sapphire (Al2O3), Hf–Hf defect pair (Hf_Al–Hf_Al), charge 0, spin 1, about Ci symmetry, nucleus: Al with 6 O at 1.77 to 2.03 Å, 3.32 Å from the atom with the most spin, mean of 2 alike
functional: r2SCAN on HSE06 geometries
remark: the ground state is unsure
aluminum-27 nuclear quadrupole coupling eQV_zz/h: -7.71 MHz
Voronoi spin population of the atom: 0.006 electrons

bare Cu(111) slab, Cd atom (in CH3Cd; bonded to C, and to 3 Cu of the surface) of reacted CdMe2 (split into CH3Cd (on Cu) and CH3 (on Cu)), θ = 1.14 nm⁻²
functional: r2SCAN ΔSCF on r2SCAN+rVV10 geometries
remark: not checked against measurements; other products may be lower
core-level Cd 3d5/2 binding-energy shift (relative to Cd bonded to 2 C in gaseous CdMe2, after adding the adsorbate-free surface's work function): -2.23 eV
initial-state part of the Cd 3d5/2 shift (relative to Cd bonded to 2 C in gaseous CdMe2, after adding the adsorbate-free surface's work function): 0.77 eV
final-state (screening) part of the Cd 3d5/2 shift (relative to Cd bonded to 2 C in gaseous CdMe2, after adding the adsorbate-free surface's work function): -3.00 eV

HSiMe3 adsorbed on clean Ni(111), coverage 1.20 per nm², reacted: split into SiC3H9 (on Ni) and H (on Ni), 1 Si-H bond opened
functional: vdW-DF2
remark: the same calculation in r2SCAN+rVV10 missed its lab check; other products may be lower
reactive chemisorption energy, gas-phase reference (negative = exothermic): -0.69 eV

hydroxylated (0001) face of La2O3 in the hexagonal phase with an areal density of 10.0 OH per nm², band of the Hf-O stretch of O bonded to Hf and three La (mixed with the La-O stretch of O bonded to Hf and three La; one mode per cell) at the reacting site after the step O-H* + HfCl4 → O-HfCl3* + HCl, 1.2 nm² per periodic cell
functional: r2SCAN+rVV10
remark: not checked against measurements; one of several forms of this termination; the product may have lower forms
per-cell infrared absorption intensity for light polarized normal to the surface: 88 km/mol

diamond-cubic Ge, F–In defect pair (F_i–In_Ge), ground-state configuration in each charge state
functional: DFT-HSE06
remark: the pair may not be bound
transition level (2−/0) above Ev: 0.59 eV
pressure derivative of the (0/-2) level position above the valence-band maximum: -20 meV/GPa
pressure dependence of the (0/-2) level depth below EC, d(EC − ET)/dP: 72 meV/GPa

amorphous 3:1:2 indium-gallium-zinc oxide, O atom (bonded to 3 In and 1 Zn; 2.72 Å from the defect) at interstitial H (charge -1; as H on metal; nearest metals In at 1.9 Å, In at 2.0 Å, Zn at 2.3 Å, Zn at 2.8 Å and In at 3.2 Å)
functional: DFT-r2SCAN
remark: not checked against measurements; a learned potential made the glass; usually not the lowest form at this charge; without the cell's charged background, about 0.2 eV higher per unit of positive charge; with the core hole its sign may differ
initial-state O 1s core-level binding energy shift relative to the O average in the defect-free film: -0.47 eV
O 1s binding energy shift in the initial-state approximation, relative to the same atom without the defect: -0.27 eV

removal of OAc from gaseous TiCl3(OAc) to leave TiCl3
functional: CCSD(T)//ωB97X-D3(BJ)
remark: not checked against measurements; some of this molecule's thresholds have a large triples correction
bond strength (BDE, 0 K): 4.33 eV

N dangling-bond site backed by two Si with F added, close to the Si3N4/polar-Al0.25Ga0.75N interfaces, 3.3 Å into amorphous Si3N4 from interface 1 (metal-polar Al0.25Ga0.75N(0001)/Si3N4)
functional: DFT-HSE06
remark: one site in one model; the defect moves or rebonds away from this site; the site was built around H, so may be tight; a lower structure may be missing; the passivant doesn't stay bonded at the defect; not checked against measurements
fluorine binding energy (positive when bound, relative to the free atom) for a charge-conserving reaction at q = -1: 1.88 eV
fluorine binding energy referenced to the isolated atom (Fermi energy at the center of the Al0.25Ga0.75N bandgap, positive if favorable): 1.88 eV
F removal energy referenced to the free atom at EF = Ev + Eg of Al0.25Ga0.75N (positive if bound): 3.68 eV